Simulation summary

1. NbWAlC in P6_3mc: DFT-PBEsol mean atomic volume 14 Å3/atom
2. SnBiSbTe4, two-dimensional crystal, bilayer, 180° twist, Te on top of Te: HSEsol (remark: doubtful) ionisation energy 5.5 eV
3. La3Sc in Imm2: DFT-PBEsol formation energy from the elements 0.1 eV per atom
4. Ca4AsPO in P4/mmm, superlattice with 2/2 periodicity: PW91 hole effective mass (harmonic mean over directions) 0.364 m0
5. ordered InSe0.5S0.5, two-dimensional crystal, bilayer, 180° twist, Se above a hollow site: PBE+D3(BJ) cell length a 3.954 Å, ⟨dNN⟩ 2.599 Å, separation of the outermost nuclei along the surface normal 13.42 Å, distance between the centres of the two layers 8.143 Å
6. ordered Mo0.5W0.5N in P-6m2, superlattice with 2/2 periodicity: DFT-PBE mean atomic volume 10 Å3/atom
7. Cd3ZnTeSSe2 in Pm, superlattice with 1/1 periodicity: DFT-PBE (remark: doubtful: it includes the strain energy of another functional's geometry) formation energy from the elements -0.6 eV per atom
8. MnFeNi2Ge2 in P-6m2, superlattice with 2/2 periodicity: optB86b-vdW DOS within ~0.4 eV of EF 0.834 states/eV per atom, spin polarisation of the electronic states near the Fermi level -34.98 %, highest spin moment of any atom 2.777 μ_B
9. ScBN2 in P3m1: DFT-PBEsol mean atomic volume 10 Å3/atom
10. LiMg in P-6m2, superlattice with 3/3 periodicity: DFT-PBEsol (remark: doubtful) mean atomic volume 21 Å3/atom
11. InSe, sheet, two layers, turned 180°, Se over a hollow: HSE06@PBE ionisation energy 6.0 eV
12. InS, sheet, two layers, turned 180°, S over In: PBE+D3(BJ) conduction band minimum below the vacuum level 4.7 eV
13. TiPdPtNiSi4 in Pm, superlattice with 1/1 periodicity: MACE-MPA-0 (machine-learned potential) mean atomic volume 14 Å3/atom
14. ZrSSe, sheet, two layers, parallel, S over Zr: PBE+D3(BJ) calculated VBM–CBM gap 0.4 eV
15. K2ClI in R-3m: DFT (LDA) electron effective mass m* 0.36 m0
16. Cs2Cd2Br3Cl3 in R-3m, superlattice with 1/1 periodicity: DFT-r2SCAN electron effective mass m* 0.22 m0
17. GeSSe, two-dimensional crystal, 2L, parallel, top-layer S over bottom-layer Se: PBE+D3(BJ) adhesion energy between the two layers 0.224 J/m2
18. AlGaPAs in P3m1, superlattice with 3/3 periodicity: GW (G₀W₀@PBE) calculated VBM–CBM gap 1.8 eV
19. IrPd in Pmmn, 2 + 2 superlattice: DFT-PBE (remark: doubtful: it includes the strain energy of another functional's geometry) formation energy from the elements 0.1 eV per atom
20. Ag2YInTe4 in I-4, superlattice with 1/1 periodicity: PET-OMat-S (machine-learned potential) mean atomic volume 36 Å3/atom
21. Cd2AsI, two-dimensional crystal, bilayer, 0° twist, I at the hollow site: rSCAN calculated VBM–CBM gap 0.3 eV
22. Y2MnNiCo2 in Pmma, superlattice with 1/1 periodicity: DFT-PBEsol mass density 7.618 g cm⁻³, ⟨dNN⟩ 2.616 Å, cell length a 5.042 Å, cell parameter along the b axis 5.089 Å, cell length c 6.954 Å, average bond length from Mn to its 6 closest atoms 2.487 Å
23. TaVCN in Pmn21, 1 + 1 superlattice: PET-OMat-S (machine-learned potential) formation energy from the elements -0.7 eV per atom
24. MgZnSnSiO6 in R3, superlattice with 1/1 periodicity: DFT-PBEsol formation energy from the elements -2.2 eV per atom